crystal; case; method; remark; energy change on adsorption of the intact molecule (negative if bound) [eV]
amorphous SiO2 with 4.1 OH per nm²; "tricarbonyl(trimethylenemethane)ruthenium adsorbed on a full inhibitor layer of HCOOH (bound by HCOOH + OH* → CHO2* + H2O; 4.1 per nm²), 1.45 nm² cell"; ωB97M-V//r²SCAN+rVV10; "not checked against measurements; one patch of a glass that a learned potential made; the slab has a lower form"; -0.57